{"compound": "AgIn2AsTe2", "space_group": "I-4m2", "method": "HSE06", "calculated bandgap [eV]": 0.49}
{"compound": "CaGd4O7", "space_group": "P-1, #2", "method": "r2SCAN", "atomic volume [Å3/atom]": 14.9}
{"compound": "MgCdTeS", "space_group": "R3m, #160", "method": "phonons at Γ and the response to a field (r2SCAN+rVV10)", "DC dielectric constant specified in the AMSET settings": 8.5, "effective polar-optical-phonon (POP) energy [meV]": 34}
{"compound": "bismuth ruthenate", "space_group": "Fd-3m, #227", "system": "(1 1 0) surface plane", "method": "PBEsol", "workfunction [eV]": 4.46}
{"compound": "K2LiCuF6", "space_group": "Fm-3m", "method": "r2SCAN+U", "calculated minimum direct band gap [eV]": 2.03}
{"compound": "samarium aluminate", "space_group": "Pnma, #62", "method": "HSE06", "lattice thermal conductivity κ_a at room temperature (Boltzmann transport, HSE06 hybrid functional) [W/(m K)]": 8.33, "κ_ph,b (300 K, HSE06 BTE) [W/(m K)]": 8.64, "κ_L along c at room temperature (HSE06, phonon BTE) [W/(m K)]": 10.22, "κ-weighted median phonon MFP (HSE06, BTE, 300 K) [nm]": 77.5, "average lattice thermal conductivity without isotope scattering at room temperature from the Boltzmann transport equation using HSE06 [W/(m K)]": 9.18, "four-phonon scattering fraction for heat-carrying phonons at room temperature (BTE, HSE06) [%]": 5.0}
{"compound": "MnPd7Ge2", "space_group": "I4/mmm, #139", "method": "r2SCAN", "ρ [g/cc]": 9.94, "energy above the lowest-energy combination of other phases [meV per atom]": 15, "cohesion energy [eV/atom]": 4.43, "Fermi-level density of states [per eV per atom]": 0.33}
{"compound": "Cu2InGaTeS3", "space_group": "P1, #1", "system": "temperature: 600, bands: hse06, carriers: holes, doping: 19", "method": "AMSET without the carriers' screening of phonons (r2SCAN's bands fitted to HSE06's, without spin-orbit coupling)", "Seebeck coefficient calculated with AMSET at 600 K and a hole concentration of 10¹⁹ cm⁻³ [μV/K]": 479, "AMSET-calculated p-type power factor maximized over carrier concentration at 600 K [μW/(cm K²)]": 27.5, "AMSET best-axis power factor S²σ at optimal hole doping at 600 K [μW/(cm K²)]": 29.1, "AMSET p-type PF_best/PF_worst at 600 K and the optimal doping for the best axis": 1.1, "p-type zT_max at 600 K for an assumed κ_lat": 0.90}
{"compound": "triiron silicide", "space_group": "I-42m, #121", "method": "r2SCAN+DMFT at 600 K with a fixed double counting, paramagnetic, from the conductivity under 0.5 eV", "plasma energy from the DMFT conductivity integrated up to 0.5 eV [eV]": 4.11}
{"compound": "GeSb4S7", "space_group": "P-3m1, #164", "method": "r2SCAN+rVV10", "ΔH_f [eV/atom]": -0.23}
{"compound": "BaY2NiO5", "space_group": "Immm, #71", "method": "r2SCAN+U", "modulus of elasticity in shear [GPa]": 76, "modulus of elasticity [GPa]": 195}
{"compound": "Zn3BeS4", "space_group": "I-42m, #121", "method": "HSE06+D3", "ΔH_f [eV/atom]": -1.01}